Calculated properties

[r2SCAN] amorphous In-Ga-Zn oxide (In:Ga:Zn = 2:3:1), O atom (bonded to 3 In and 1 Ga at 1.96 to 2.37 Å), defect-free, quenched sample 3 (remark: such values missed their lab check; a learned potential made the glass): ¹⁷O QCC (C_Q) = 2.53 MHz, quadrupolar asymmetry parameter η_Q = 0.59